According to MACE-MPA-0 (machine-learned potential), an antimony-on-tellurium substitution (site 2 of 3) in ordered WSe0.5Te1.5 in #156 (substituted fraction x = 1/12) (remark: doubtful: it includes the strain energy of another functional's geometry) has a substitution energy of 0.88 eV.

At the PBE level, Pb substituting for Ti (next to 1 C and 5 N) in Hf2Ti6CN7 in I4/mmm (1 in 12) (remark: doubtful: it includes the strain energy of another functional's geometry) shows a substitution energy of 8.57 eV.

At the MACE-MPA-0 (machine-learned potential) level, Zn substituting for Si (next to 2 Mo, 4 Pt and 2 Si) in MoPt2Si3 in Pmc21 (1 in 12) shows a substitution energy of 0.82 eV.

According to r2SCAN, Sb substituting for Pb (next to 13 Li and 1 Pb) in Li7Pb2 in Cmmm (1 in 8) has a substitution energy of -1.18 eV.

According to PET-OMAD-S (machine-learned potential), a strontium-on-lanthanum substitution in lanthanum ruthenium phosphide (LaRu2P2) in #139 (substituted fraction x = 1/5) has a substitution energy of 0.57 eV.

According to PBE, a mercury-on-indium substitution in scandium indium nitride (Sc2InN3) in #164 (+3% (0001) biaxial strain ({111} of the parent cubic lattice), 1 out of 4 replaced) (remark: doubtful: it includes the strain energy of another functional's geometry) has a substitution energy of 2.39 eV.

At the PBEsol level, a zinc-on-gallium substitution in Th2Ga intermetallic in #140 (substituted fraction x = 1/8) shows a substitution energy of 0.75 eV.

According to PET-OMat-S (machine-learned potential), an aluminum-on-magnesium substitution in ordered Mg0.5Zn0.5O in #115 (substituted fraction x = 1/8) has a substitution energy of -0.21 eV.

According to MACE-MPA-0 (machine-learned potential), Sb substituting for Si in Be2SiGeAs4 in I-4 (1 in 5) has a substitution energy of 0.83 eV.

At the PBE level, a bromine-on-iodine substitution (3-fold site) in Pd3YN2I2 in #9 (substituted fraction x = 1/8) shows a substitution energy of -0.30 eV.

According to PBEsol, a gallium-on-manganese substitution in wolframite-type manganese(II) molybdate in #13 (substituted fraction x = 1/4) (remark: not the ground state) has a substitution energy of -0.09 eV.

According to PBE+D3(BJ), Sb substituting for As in In2AsP in P-4m2 (1 in 8) (remark: doubtful: it includes the strain energy of another functional's geometry) has a substitution energy of 0.48 eV.

According to PBE+D3, a sulfur-on-arsenic substitution in Mg2AsCl in #156 (biaxially strained by -1.2% in the ordered crystal's own (0001) plane, 1 out of 9) (remark: doubtful: it includes the strain energy of another functional's geometry) has a substitution energy of -0.61 eV.

According to LDA, an aluminum-on-tin substitution in cesium rubidium tin iodide (CsRbSnI6) in #216 (substituted fraction x = 1/4) (remark: doubtful: it includes the strain energy of another functional's geometry) has a substitution energy of -0.70 eV.

According to r2SCAN, gallium at a substitutional site in elemental lithium in #164 (substituted fraction x = 1/72) (remark: doubtful: it includes the strain energy of another functional's geometry) has a substitution energy of -0.77 eV.

At the r2SCAN level, Zn substituting for Ga in InGaAl2N4 in P-42m (under +1% of biaxial strain in the (001) plane, 1 in 4) shows a substitution energy of 2.52 eV.